First-principles data

crystal & space group & case & theory & isomer shift at Np nuclei (NpAl$_{2}$ standard) [mm/s] \\
\hline
Tl3AcNp2Te6 & C2/m & 237Np Mössbauer spectrum & r²SCAN+rVV10 & 24 \\
Pb$_{2}$YNpO$_{6}$ & P2$_{1}$/c & 237Np Mössbauer parameters & r²SCAN & -37 \\